Computed values

crystal & symmetry & case & method & remark & result & lab value \\
\hline
L12 PdCu3 & Pm-3m & +1.5% uniaxial strain along [110] & HSE06 & doubtful: the k-mesh, or the interpolation on it, may be too coarse & D(E) averaged from about 0.2 eV below to about 0.2 eV above E$_{F}$ 0.262 states/eV per atom; ⟨v$_{F}$⟩ 9.866 10⁵ m/s & - \\
D022 Pd$_{3}$Ta & - & +2.4% uniaxial strain parallel to [100] & r2SCAN-L & - & D(E) averaged from about 0.2 eV below to about 0.2 eV above E$_{F}$ 0.379 states/eV per atom; ⟨v$_{F}$⟩ 5.134 10⁵ m/s & - \\
trigonal Co$_{2}$IrSi$_{2}$ & P3m1 & - & BEEF-vdW & - & D(E) averaged from about 0.2 eV below to about 0.2 eV above E$_{F}$ 0.859 states/eV per atom; spin polarization near E$_{F}$ -18.90 %; largest atomic spin magnetic moment 1.340 Bohr magnetons & - \\
orthorhombic Ag$_{5}$Pd$_{4}$ & Immm & +3% (100) biaxial strain, out-of-plane dimension fixed & r2SCAN & - & D(E) averaged from about 0.2 eV below to about 0.2 eV above E$_{F}$ 0.407 states/eV per atom; strain energy 25.00 meV/atom; half-trace of the in-plane stress tensor (compression negative) 7.507 GPa & - \\
hexagonal MoPd$_{3}$ & P6$_{3}$/mmc & - & vdW-DF3-opt1 & - & D(E) averaged from about 0.2 eV below to about 0.2 eV above E$_{F}$ 0.917 states/eV per atom & - \\
orthorhombic Au$_{2}$In$_{4}$LuY & Amm2 & - & PBEsol & - & D(E) averaged from about 0.2 eV below to about 0.2 eV above E$_{F}$ 0.402 states/eV per atom & - \\
NpP & P63/mmc & - & TM & - & D(E) averaged from about 0.2 eV below to about 0.2 eV above E$_{F}$ 1.540 states/eV per atom; ⟨v$_{F}$⟩ 1.558 10⁵ m/s; spin polarization near E$_{F}$ 75.66 %; largest atomic spin magnetic moment 3.717 Bohr magnetons & NpP (NaCl type, Fm-3m): ordered moment = 1.8 μB (for Np, smaller of two moments in 3+3- structure) \\
MnAuCoGe & F-43m & on the lattice of MnRhCoGe & r2SCAN & - & D(E) averaged from about 0.2 eV below to about 0.2 eV above E$_{F}$ 0.606 states/eV per atom; ⟨v$_{F}$⟩ 3.663 10⁵ m/s; spin polarization near E$_{F}$ -50.67 %; elastic constant C$_{11}$ 146.0 GPa; elastic constant C$_{12}$ 243.2 GPa; elastic constant C$_{44}$ 86.03 GPa & - \\
Ti2PtSe6 & C2/m & - & vdW-DF-C09 & - & D(E) averaged from about 0.2 eV below to about 0.2 eV above E$_{F}$ 0.199 states/eV per atom & - \\
orthorhombic AgSbTl$_{2}$ & Amm2 & P = 1 GPa & mBEEF & - & D(E) averaged from about 0.2 eV below to about 0.2 eV above E$_{F}$ 0.317 states/eV per atom; ⟨v$_{F}$⟩ 8.113 10⁵ m/s & - \\
trigonal Hg$_{2}$MgSSe$_{2}$ & P$\bar{3}$m1 & - & WC & - & D(E) averaged from about 0.2 eV below to about 0.2 eV above E$_{F}$ 0.411 states/eV per atom & - \\
tetragonal Al$_{2}$MnSi & I4/mmm & - & r2SCAN & - & D(E) averaged from about 0.2 eV below to about 0.2 eV above E$_{F}$ 0.253 states/eV per atom; ⟨v$_{F}$⟩ 7.400 10⁵ m/s; spin polarization near E$_{F}$ 33.76 %; largest atomic spin magnetic moment 2.764 Bohr magnetons; element-resolved orbital moment for the most magnetic element -0.001 Bohr magnetons & - \\
orthorhombic As$_{4}$Bi$_{5}$Te & Immm & P = 1 GPa & r2SCAN & - & D(E) averaged from about 0.2 eV below to about 0.2 eV above E$_{F}$ 0.357 states/eV per atom & - \\
CaIn3 & Pm-3m & on the lattice of CaPb3 & PBEsol & doubtful & D(E) averaged from about 0.2 eV below to about 0.2 eV above E$_{F}$ 0.576 states/eV per atom; ⟨v$_{F}$⟩ 7.861 10⁵ m/s & - \\
V2Ta2Mo3 & C2/m & on the lattice of V2W2Mo3 & PBEsol+SOC & - & D(E) averaged from about 0.2 eV below to about 0.2 eV above E$_{F}$ 0.781 states/eV per atom & - \\
orthorhombic PtSi$_{4}$ & Ccce & P = 7.5 GPa & r2SCAN & - & D(E) averaged from about 0.2 eV below to about 0.2 eV above E$_{F}$ 0.092 states/eV per atom & - \\